Computed values

RPBE predicts that B migration by the vacancy mechanism in C54 TiSi2 in Fddd (path: the lowest for long-range travel along one line, on Si's site, paired with a vacancy of Si) (remark: not checked against measurements) has an E_mig of 0.78 eV.

PBEsol on r2SCAN geometries predicts that silver diffusing interstitially in tungsten carbide in P-6m2, no. 187 (remark: not checked against measurements) has an in-plane migration barrier, (001) plane of 1.82 eV, an upper limit on the migration energy for diffusion in all three dimensions of 4.21 eV, a dissolution energy of Ag at the rate-limiting saddle point (reference: bulk silver) of 15.05 eV, an energy of the true interstitial relative to the lowest-energy configuration, in which it occupies a host site of 0.38 eV and a migration barrier for purely interstitial diffusion, without occupying a host lattice site of 4.25 eV.

RPBE gives an adatom of zirconium on the CuAl2-type Zr2Si(211) surface terminated by both Si and Zr atoms (lowest-energy termination, no surface reconstruction) (remark: the same calculation in r2SCAN missed its lab check on pure metals' adatoms; a lower path may exist; uses lower magnetic states in which it wasn't relaxed; this ideal face wouldn't be stable in equilibrium) a migration energy E_m for motion across [-111] of 1.65 eV and an effective diffusion barrier across [-111], formation energy plus migration barrier, stoichiometric crystal at 300 °C of 2.61 eV.

r2SCAN meta-GGA predicts that nickel diffusing by the vacancy mechanism in molybdenum disilicide in I4/mmm, no. 139 (substituting for Mo, as a complex with a vacant Mo site) (remark: not checked against measurements; an upper bound; activation energies built on it missed their lab check) has an in-plane migration barrier, (001) plane of 6.15 eV, an upper limit on the migration energy for diffusion in all three dimensions of 6.40 eV and a peak energy of the highest impurity–vacancy exchange step, measured from the most strongly bound impurity–vacancy pair of 2.90 eV.

r2SCAN meta-GGA gives nitrogen diffusing interstitially in magnesium oxide (path: the lowest for long-range travel, charge +1) (remark: not checked against measurements) an E_mig of 2.38 eV and a migration volume ΔV_m = ∂E_m/∂P of 0.0 Å3.

optB86b-vdW on r2SCAN geometries gives nickel diffusing interstitially in dititanium nitride in P42/mnm, no. 136 (remark: not checked against measurements) a migration energy along [001] of 0.50 eV, a 3D migration barrier of 2.94 eV and a dissolution energy of Ni at the rate-limiting saddle point (reference: bulk nickel) of 2.79 eV.

DFT (PBEsol) predicts that Cu migration by the interstitial mechanism in rutile GeO2 in P42/mnm (path: the lowest for long-range travel along one line, charge +2) (remark: not checked against measurements) has an E_mig of 0.36 eV and a migration volume ΔV_m = ∂E_m/∂P of 0.3 Å3.

DFT (PBEsol) gives the titanium–vacancy pair moving on the gallium sublattice in gallium arsenide (path: the lowest for long-range travel, charge -2) an E_mig of 1.56 eV.